Hf₅Pd₂ [I4/mmm, no. 139]
functional: DFT-r2SCAN
density of states N(E) averaged over approximately E_F ± 0.2 eV: 1.094 states/eV per atom

TaZn7 [Fm-3m]
functional: DFT-PBEsol
cell volume per atom: 14.6 Å^3/atom

thortveitite-type Sc₂Si₂O₇
functional: DFT-PBEsol
formation enthalpy: -3.21 eV atom⁻¹

SnW₃S₃Se₅ [P3m1, no. 156]
functional: GFN1-xTB (tight binding)
remark: doubtful: it relaxed to a cell whose proportions differ from the given one's by over 8%; without LO-TO splitting
highest-frequency Γ mode without LO–TO splitting: 406 cm⁻¹